Calculated properties

When ordered Mg<sub>0.5</sub>Zn<sub>0.5</sub>Se (space group Cm) is calculated with HSE06 hybrid DFT, the calculated maximum gap around the Fermi energy is 2.835 eV and the calculated energy separation between the highest filled and lowest empty states is 2.835 eV.
We ran HSEsol on a neutral O vacancy (site 3 of 3) in Sr2Zn3O5 (space group Immm) (50-atom cell) and found that its calculated maximum gap around the Fermi energy is 1.376 eV and its calculated energy separation between the highest filled and lowest empty states is 1.376 eV.
When Nb substituting for Pt in B20 PtAl (space group P213) (1 in 16) is calculated with HSE06 hybrid DFT (remark: doubtful: it includes the strain energy of another functional's geometry), the energy of substitution is 3.56 eV.
We ran r2SCAN meta-GGA on LaSc3Lu4S12 (space group Pm) (remark: doubtful) and found that its CBM effective mass is 1.83 mₑ.
We ran DD-r²SCANH on substitutional sulfur on the oxygen site (next to 4 Al) in calcium titanate-type MgAl<sub>2</sub>O<sub>4</sub> (6.25% S-doped) and found that its calculated maximum gap around the Fermi energy is 7.328 eV and its calculated energy separation between the highest filled and lowest empty states is 7.328 eV.
We ran HISS on a neutral O vacancy (site 4 of 6) in MgCdZn4O6 (space group Pm) (24-atom cell) and found that its calculated maximum gap around the Fermi energy is 2.685 eV and its calculated energy separation between the highest filled and lowest empty states is 2.685 eV.
When a (001)-oriented surface of rock salt PbPo (t<sub>film</sub> = 13.1 Å) is calculated with DFT (PBEsol), the electron affinity χ is 3.82 eV.
We ran DFT (PBEsol) on a (001)-oriented surface of Au-Cu-Al compound Au<sub>2</sub>Cu<sub>3</sub>Al<sub>2</sub> (space group C2/m) (t<sub>film</sub> = 12.6 Å) and found that its density of states within about 0.2 eV of the Fermi energy is 0.372 states/eV per atom.
When substitutional phosphorus on the oxygen site (next to 2 Cd and 2 Sn) in magnesium cadmium tin oxide MgCd<sub>2</sub>Sn<sub>3</sub>O<sub>6</sub> (space group P1) (1 out of 12) is calculated with DFT-LDA, the total spin magnetic moment of the cell is 1 Bohr magnetons and the largest local spin magnetic moment μ<sub>spin</sub> is 0.361 Bohr magnetons.
When a (010)-oriented surface of In<sub>3</sub>BAs<sub>2</sub>Sb<sub>2</sub> (space group Cm) (t<sub>film</sub> = 6.3 Å) is calculated with DFT (PBEsol), the electron affinity χ is 4.71 eV.
We ran LDA (VWN) on BaCaScTaO6 (space group F-43m) and found that its CBM effective mass is 0.55 mₑ.
We ran DFT (PBEsol) on a neutral fluorine vacancy in lead cobalt fluoride PbCo<sub>2</sub>F<sub>6</sub> (space group P-31m) (27-atom host supercell) and found that its total spin magnetic moment of the cell is 17 Bohr magnetons and its largest local spin magnetic moment μ<sub>spin</sub> is 2.555 Bohr magnetons.
When the hafnium zirconium iron selenide Hf<sub>3</sub>Zr<sub>3</sub>FeSe<sub>2</sub> (space group P31m) is calculated with HSE06 hybrid DFT (remark: doubtful: it includes the strain energy of another functional's geometry), the ΔE<sub>f</sub> is -0.54 eV atom⁻¹.
We ran r2SCAN meta-GGA on Mo substituting for W (site 2 of 3) in Ta2NbW3C6 (space group Cm) (1 in 6) and found that its energy of substitution is -0.06 eV.
We ran HSE06 hybrid DFT on a (100)-oriented surface of strontium magnesium platinum silicide SrMg<sub>2</sub>PtSi (space group I4mm) (t<sub>film</sub> = 8.8 Å) and found that its density of states within about 0.2 eV of the Fermi energy is 0.307 states/eV per atom.
When InGa<sub>2</sub>As<sub>2</sub>Sb (space group P1) is calculated with HSEsol, the volume is 25.8 A^3/atom.